Computed values

W₂MoReS₈ (P-6m2) was studied in PBE+D3(BJ), where its formation enthalpy equals -0.8 eV per atom.

Within PET-OMat-S (machine-learned potential), WNbTe₄ (P2₁/m) (remark: doubtful: it includes the strain energy of another functional's geometry) is found to have a formation enthalpy of -0.2 eV per atom.

Cu₂AlGaO₄ (P-3m1) was studied in rSCAN, where its formation enthalpy equals -1.9 eV per atom.

Within GGA-PBE, Sc2CoZrO6 (Fm-3m) is found to have a formation enthalpy of -2.2 eV per atom.

Within GGA-PBE, Ti₅SnAs₆ (C2/m) is found to have a formation enthalpy of -0.6 eV per atom.

LaBiAl₂O₆ (R32) was studied in MACE-MPA-0+D3(BJ) (machine-learned potential), where its formation enthalpy equals -2.9 eV per atom.

Within GGA-PBE, YSc₂N₃ (P-3m1) is found to have a formation enthalpy of -1.8 eV per atom.

In₂TeSe (R3m) was studied in PBE+D4, where its formation enthalpy equals -0.4 eV per atom.

Within LDA, TiMoS₃Se (P3m1) (remark: doubtful: it includes the strain energy of another functional's geometry) is found to have a formation enthalpy of -1.1 eV per atom.

Within PET-MAD-S 1.6 (machine-learned potential), Ge₃C (C2/m) is found to have a formation enthalpy of 0.6 eV per atom.

Within r²SCAN, Mg₈SnSiGe₂ (I4/mmm) is found to have a formation enthalpy of -0.3 eV per atom.

Within GGA-PBEsol, In₈PAs₆Sb (Pmm2) is found to have a formation enthalpy of -0.2 eV per atom.

Within rSCAN, NaLiBi₂O₆ (R3) (remark: doubtful: it includes the strain energy of another functional's geometry) is found to have a formation enthalpy of -1.3 eV per atom.

Zn₄TeSe₃ (R3m) was studied in MACE-MPA-0+D3(BJ) (machine-learned potential), where its formation enthalpy equals -0.6 eV per atom.

Within AM05, TiNbC₂ (R-3m) (remark: doubtful: it includes the strain energy of another functional's geometry) is found to have a formation enthalpy of -0.8 eV per atom.

Within GGA-PBEsol, CdHgZnTe₃ (P3m1) is found to have a formation enthalpy of -0.3 eV per atom.

Within r²SCAN, Cu₂TlS₂ (I4/mmm) (remark: doubtful: it includes the strain energy of another functional's geometry) is found to have a formation enthalpy of -0.4 eV per atom.

Within rev-vdW-DF2, WMoP₂I₂ (P-6m2) is found to have a formation enthalpy of 0.2 eV per atom.

SbB₃O₆ (C2) was studied in WC (remark: doubtful: it includes the strain energy of another functional's geometry), where its formation enthalpy equals -2.2 eV per atom.

Within PET-OMat-S (machine-learned potential), Re6SnGeC2 (P4/mmm) is found to have a formation enthalpy of 0.5 eV per atom.

zinc-blende barium sulphide was studied in PET-OMAD-S (machine-learned potential), where its formation enthalpy equals -1.8 eV per atom. When BaS (Fm-3m) is measured, the formation enthalpy is -460 kJ/mol (298 K).

Eu₅NiPb₃ (P6₃/mcm) was studied in PBE+U, where its formation enthalpy equals -0.4 eV per atom.

Within r²SCAN, In₂Al₄PAs₅ (Cm) (remark: doubtful: it includes the strain energy of another functional's geometry) is found to have a formation enthalpy of -0.5 eV per atom.

barium plumbate (Imma) (starting space group Imma) was studied in GGA-PBE, where its formation enthalpy equals -1.7 eV per atom.